Computed values

| Compound | Space group | Case | Method | Result |
|---|---|---|---|---|
| Hf2S6Ti | C2/m, monoclinic | isolated sheet, 2 layers | vdW-DF-cx | ionization energy 6.28 eV |
| Al3As2Sb(11-20) surface | P3m1, trigonal | 6.3 Å film | HSE06@PBE | calculated lowest direct bandgap 0.778 eV |